Computed values

DFT (LDA) run on Al5BN3As3 in P3m1, trigonal, substitutional C on the N site (site 1 of 3), 1-in-12 replacement finished: electronic DOS in a window of about ±0.4 eV centered on the Fermi energy = 0.086 states/eV per atom
DFT (r2SCAN) run on BaCa3Al8 in R3m, rhombohedral finished: electronic DOS in a window of about ±0.4 eV centered on the Fermi energy = 0.476 states/eV per atom
DFT (r2SCAN) run on Ni3Cu in C2/m, Cd substituting for Cu, 1 in 9 finished: electronic DOS in a window of about ±0.4 eV centered on the Fermi energy = 1.011 states/eV per atom, spin polarization near the Fermi level = -67.90 %, max. atomic spin moment ms = 0.805 Bohr magnetons
hybrid DFT (HSE06) run on LaPt4Zn6 in P-6m2, hexagonal, substitutional Au on the Zn site (11-fold site), 1-in-18 replacement finished: electronic DOS in a window of about ±0.4 eV centered on the Fermi energy = 0.314 states/eV per atom
HISS run on Zr4PN2 in Cmcm, orthorhombic, substitutional O on the N site, 1-in-8 replacement finished: electronic DOS in a window of about ±0.4 eV centered on the Fermi energy = 0.358 states/eV per atom
r²SCAN+SOC run on Sr2MgZn4Si3 in P-4m2, tetragonal, neutral interstitial N atom, cell size N_atoms = 30 finished: electronic DOS in a window of about ±0.4 eV centered on the Fermi energy = 0.242 states/eV per atom
DFT (r2SCAN) run on Ti8In2C3N3 in P-3m1, trigonal, substitutional W on the Ti site (next to 6 C), 12.5% W doping finished: electronic DOS in a window of about ±0.4 eV centered on the Fermi energy = 0.390 states/eV per atom
MS-B86bl run on Y8CSe3S4 in R-3m, rhombohedral, neutral Y self-interstitial, cell size N_atoms = 32 finished: electronic DOS in a window of about ±0.4 eV centered on the Fermi energy = 0.393 states/eV per atom
DFT (r2SCAN) run on Ti2InN in R3m finished: electronic DOS in a window of about ±0.4 eV centered on the Fermi energy = 0.505 states/eV per atom
DFT (r2SCAN) run on ErPdBi in F-43m finished: electronic DOS in a window of about ±0.4 eV centered on the Fermi energy = 1.483 states/eV per atom, spin polarization near the Fermi level = -92.13 %, max. atomic spin moment ms = 2.812 Bohr magnetons
DFT (r2SCAN) run on Sr2CuO3 in Immm, Na substituting for Sr, 1 in 10 finished: electronic DOS in a window of about ±0.4 eV centered on the Fermi energy = 0.099 states/eV per atom
r²SCAN+SOC run on MgGa6Al in P4/mmm, tetragonal, neutral vacant Al site, cell size N_atoms = 32 finished: electronic DOS in a window of about ±0.4 eV centered on the Fermi energy = 0.350 states/eV per atom
hybrid DFT (HSE06) run on TaPd in P4/nmm, tetragonal, substitutional W on the Ta site, 1-in-16 replacement finished: electronic DOS in a window of about ±0.4 eV centered on the Fermi energy = 0.444 states/eV per atom
DFT (PBEsol) run on ScNiPt3Au in R3m, rhombohedral finished: electronic DOS in a window of about ±0.4 eV centered on the Fermi energy = 0.713 states/eV per atom, GH = 84.23 GPa, polycrystalline Young's modulus (Hill) = 222.5 GPa, max. Γ phonon freq. (computed cell) = 330.2 cm⁻¹, νH = 0.321, longitudinal acoustic velocity (polycrystalline average) = 4.516 km s⁻¹
hybrid DFT (HSE06) run on Ba2Pd4GaSb3 in P-4m2, tetragonal, neutral antisite Ga on the Pd sublattice (site 2 of 3), cell size N_atoms = 30 finished: electronic DOS in a window of about ±0.4 eV centered on the Fermi energy = 0.395 states/eV per atom
BEEF-vdW run on Li3AgGa2Al3 in P-62m, hexagonal finished: electronic DOS in a window of about ±0.4 eV centered on the Fermi energy = 0.291 states/eV per atom
DFT (PBEsol) run on CsCl-type RuSi in Pm-3m, cubic, substitutional Nb on the Si site, 1-in-16 replacement finished: electronic DOS in a window of about ±0.4 eV centered on the Fermi energy = 0.253 states/eV per atom
rMS-RPBEl run on YRuSi in P4/nmm, tetragonal, substitutional Ti on the Ru site, 1-in-8 replacement finished: electronic DOS in a window of about ±0.4 eV centered on the Fermi energy = 0.681 states/eV per atom
DFT (PBEsol) run on VNi6Si in P4/mmm, tetragonal, substitutional Pt on the Ni site (next to 8 Ni and 4 Si), 16.7% Pt doping (remark: doubtful: the average over energy may be far from the value at the Fermi level itself, and can even change the other way) finished: electronic DOS in a window of about ±0.4 eV centered on the Fermi energy = 0.880 states/eV per atom
r²SCAN+SOC run on CaHfCu4Al2 in P-6m2, hexagonal, neutral vacant Hf site, cell size N_atoms = 32 finished: electronic DOS in a window of about ±0.4 eV centered on the Fermi energy = 0.415 states/eV per atom
hybrid DFT (HSE06) run on Sc2Ta3C4 in C2/m, neutral Sc vacancy, 27-atom cell finished: electronic DOS in a window of about ±0.4 eV centered on the Fermi energy = 0.236 states/eV per atom
optB88-vdW run on Mg2Rh5B2Ge in P4/mbm, tetragonal, substitutional Zn on the Mg site, 25% Zn doping finished: electronic DOS in a window of about ±0.4 eV centered on the Fermi energy = 0.239 states/eV per atom
DFT (LDA) run on Ge3Si2C in P3m1, trigonal finished: electronic DOS in a window of about ±0.4 eV centered on the Fermi energy = 0.137 states/eV per atom
hybrid DFT (HSE06) run on RuTlOCl4, substitutional Te on the Cl site in a sheet, 1-in-16 replacement finished: electronic DOS in a window of about ±0.4 eV centered on the Fermi energy = 0.216 states/eV per atom
DFT (r2SCAN) run on Zr6B2CS3 in P-1, Se substituting for S (site 1 of 2), 1 in 9 finished: electronic DOS in a window of about ±0.4 eV centered on the Fermi energy = 0.315 states/eV per atom
MS0 run on YPd4P2 in P42/mnm finished: electronic DOS in a window of about ±0.4 eV centered on the Fermi energy = 0.560 states/eV per atom
hybrid DFT (HSE06) run on HfNbCoSi2 in C2/m, Ge substituting for Si (next to 3 Co, 4 Hf, 1 Nb and 1 Si), 1 in 12 finished: electronic DOS in a window of about ±0.4 eV centered on the Fermi energy = 0.372 states/eV per atom
hybrid DFT (HSE06) run on TaWCr4 in F-43m, neutral Ta vacancy, 24-atom cell finished: electronic DOS in a window of about ±0.4 eV centered on the Fermi energy = 0.577 states/eV per atom
DFT (LDA) run on Fe4Si3Ge in Im-3m, cubic (remark: doubtful) finished: electronic DOS in a window of about ±0.4 eV centered on the Fermi energy = 0.492 states/eV per atom
DFT (r2SCAN) run on SrZrPI in R3m, rhombohedral, substitutional Na on the Sr site, 1-in-7 replacement (remark: doubtful: the average over energy may be far from the value at the Fermi level itself, and can even change the other way) finished: electronic DOS in a window of about ±0.4 eV centered on the Fermi energy = 0.475 states/eV per atom
hybrid DFT (HSE06) run on Y3NiGa3Sn2 in P31m, neutral Y-on-Ga antisite, 27-atom cell finished: electronic DOS in a window of about ±0.4 eV centered on the Fermi energy = 0.388 states/eV per atom
TM run on MoP in P3m1, trigonal finished: electronic DOS in a window of about ±0.4 eV centered on the Fermi energy = 0.414 states/eV per atom